Within rev-vdW-DF2, a neutral Te vacancy in WSeTe in P-3m1 (24-atom cell) is found to have an average outward displacement of the defect's nearest neighbors of -0.130 Å and a largest atomic shift in the host crystal of 0.166 Å. TaRu in R-3m, no. 166 was studied in r2SCAN (remark: doubtful: it includes the strain energy of another functional's geometry), where its enthalpy of formation equals 0.0 eV atom⁻¹. Within vdW-DF, the (11-20) surface of Na3LiS4 in P-6m2 (10.8 Å film) is found to have an EA of 2.9 eV. Within WC, the (11-20) facet of Be3ZnS2Se2 in R3m, no. 160 (film 5.4 angstroms in thickness) (remark: doubtful: it includes the strain energy of another functional's geometry) is found to have a surface formation energy of 0.6 J/m².